| Formula | Case | Theory | Remark | Result |
|---|---|---|---|---|
| adsorbate-free c(4×4)β GaAs(001) | reaction PH3(g) → PH2* + H* (dissociative adsorption) at the two atoms of one dimer (bare As and bare As), dimer at the centre of its block, simulation cell of 1.28 nm² | r²SCAN+rVV10 | this method missed its lab check on barriers | activation barrier from the adsorbed state 1.93 eV; energy of the transition state above the separated reactants 1.66 eV; overall energy barrier (largest rise from any state to a later one) 1.93 eV |
| aqueous ligand exchange reaction [SiO2(OH)2]²⁻ + C2H4O3 → [SiO(C2H2O3)(OH)2]²⁻ + H2O | ligand, in any protonation state: glycolate | r²SCAN-D4/SMD//B3LYP-D4 with no outer waters | not checked against measurements, and ωB97M-V/SMD's mean absolute error on binding constants is 8.1 log units | base-10 logarithm of the equilibrium constant at 25 °C 15.7 |
| monoclinic hafnium oxide | Sn_Hf–Va_O pair, charge +1, spin 1/2, on the O site with 3 Hf at a mean 2.08 Å, about C1 symmetry, nucleus: Sn with 6 O at 2.07 to 2.33 Å, part of the defect and with the most spin | r²SCAN on HSE06 geometries | this charge is never the stable one | site spin magnetisation (Voronoi-cell integration) 0.397 electrons |
| monoclinic (P21/c) ZrO2 with Sr on 9.38% of the cation sites and compensating vacancies on 4.69% of the O sites | stress-free, one quasi-random Zr29Sr3O61 cell | HSE06 on r²SCAN+rVV10 geometries | not checked against measurements | calculated energy band gap (counting any defect levels) 5.08 eV |
| thermal ALD of CoAl on Al/Co-terminated CoAl(110) using sequential pulses of Co(iPr-dad)2, AlCl3 and H2 | doses: 10 Pa for 2 s then 100 Pa for 10 s then 100 Pa for 10 s, with 5 s purges, iPr-dad: 1,4-diisopropyl-1,4-diazabutadiene | a mean-field microkinetic model on RPBE//rev-vdW-DF2 (worse than guessing on published processes) | this model missed its lab check; the model has no sink for the precursor's carbon, so any that stays limits growth; no growth of CoAl; that may be false, as this functional puts deposition too far uphill; not yet steady | net Al growth per cycle at 400 °C -0.023 atoms/nm²; net Co growth per cycle at 400 °C 0.00 atoms/nm² |
| CH3CH(CH3)N/NiSi(010) (Ni/Si-terminated, axis convention b < a < c) | - | RPBE//rev-vdW-DF2 | the same calculation in rev-vdW-DF2 missed its lab check | formation energy (gas-phase references: CH4, NH3, H2) 2.29 eV |
| a free-standing (01-12) film of 14 cation layers cut from α (corundum, R-3c) Ga2O3 | indexed on a 5.0 × 5.0 × 13.4 Å cell, bare | r²SCAN+rVV10 | not checked against measurements | surface formation energy (mean of both faces) 1.78 J/m²; energy relative to the bulk β (C2/m) phase 209.9 meV per cation; energy of the crystal that it was cut from relative to the bulk β (C2/m) phase -1.3 meV per cation; abs(E_vac(top face) − E_vac(bottom face)) 0.00 eV |
| silicon-rich amorphous SiN:H network in which H makes up 13% of the atoms (Si52N56H16 cell) | reaction Si-N + HF → Si-F + H-N of one molecule with one Si-N bond, one Si–N bond (1.78 Å) chosen for a low-lying TS, with 3 N and 1 Si around the attacked Si and 3 Si around the leaving N, whose other bonds lie at 103° and 113° to it | r²SCAN+rVV10 | this method missed its lab check on reaction energies; the glass is a bond-switching model; the attacked bond doesn't fully break | reaction free energy (25 °C, 1 bar of each gas) -0.95 eV; reaction free energy (400 °C, 1 bar of each gas) -0.37 eV; reaction free energy (900 °C, 1 bar of each gas) 0.39 eV |
| Si-doped monoclinic HfO2 (P21/c) with 6.25% of cation sites substituted | σ = 0, single SQS configuration, Hf30Si2O64 | HSE06 on r²SCAN+rVV10 geometries | not checked against measurements | energy relative to the polar orthorhombic Pca2_1 phase -67.7 meV per formula unit |
| Si(100)-(2×1):H with one H bonded to each Si of every dimer | band of the Si-H stretch of SiH bonded to three Si (one mode per cell) at the reacting site before the step Si-H* + AlMe3 → Si-AlMe2* + CH4, A_cell = 1.2 nm² | r²SCAN+rVV10 | not checked against measurements; this method's intensities are noisy on Si and Ge, and weak ones by twofold or more | surface-normal component of the infrared intensity per cell 17 km/mol |
| substitutional N at the O site in a-InGaZnO with In:Ga:Zn = 2:1:1 | at an O site with original In–O bond lengths of 2.10, 2.17, 2.19 and 2.38 Å | hybrid DFT (HSE06) | a learned potential made the glass; not checked against measurements, and a related check on crystals missed; one site in one model | O-vacancy filling reaction energy vs. ½N2 (q_empty = 0, q_filled = -1, EF at CBM, favorable below zero) 0.01 eV; O-vacancy filling reaction energy vs. ½N2 (q_empty = +2, q_filled = -1, EF at CBM, favorable below zero) -0.71 eV |
| amorphous Si3N4 with surface densities of 4.3 NH2 and 4.3 NH per nm² | reaction C2H2N3* + H* → triazole at a full inhibitor layer of 1,2,4-triazole (bound by triazole + NH2* → C2H2N3* + NH3; 3.4 per nm²), slab cell with a surface area of 1.16 nm² | transition-state theory on optB88-vdW//r²SCAN+rVV10 | r2SCAN+rVV10 missed its lab check on layers' densities and losses; a higher saddle may lie on the way; its edge-sharing tetrahedra may be unusually reactive; one patch of a glass that a learned potential made; the loss may only thin the layer; the slab has a lower form | log10 of the net rate per site in s⁻¹ at 150 °C, ignoring competing reactions -24.9; log10 of the net rate per site in s⁻¹ at 250 °C, ignoring competing reactions -16.8; log10 of the net rate per site in s⁻¹ at 350 °C, ignoring competing reactions -11.3; log10 of the net rate per site in s⁻¹ at 450 °C, ignoring competing reactions -7.3 |
| gas-phase DI channel e⁻ + IrO2Br2 → 2e⁻ + IrOBr2⁺ + O | - | r²SCAN-D4//ωB97X-D3(BJ) | not checked against measurements | Eth (thermochemical, 0 K) 12.80 eV |
| isolated system of one neutral carbon atom and one neutral aluminum atom | pair energy minus the sum of the isolated-atom energies, lowest state found | scalar-relativistic MP2 | not checked against measurements | interaction energy at a separation of 0.7 Å 81.39 eV; interaction energy at a separation of 0.8 Å 52.69 eV; interaction energy at a separation of 0.9 Å 35.12 eV; interaction energy at a separation of 1 Å 23.24 eV; interaction energy at a separation of 1.1 Å 14.84 eV; interaction energy at a separation of 1.2 Å 9.013 eV |
| second transition state in the aqueous cleavage of the Si-O bond of Si(OH)2F-OH by HF | 3 further explicit waters, etchant at 1 mol/L, associative path; at this point: H transfer | B3LYP-D4/C-PCM | - | r(Si–O_leaving) 1.711 Å; absolute value of the imaginary frequency 341 cm^-1 |
| gas-phase reaction e + NbOCl2 → NbCl2 + O⁺ + 2e | - | CCSD(T)//ωB97X-D3(BJ) | not checked against measurements; a large triples correction | Eth (thermochemical, 0 K) 20.96 eV |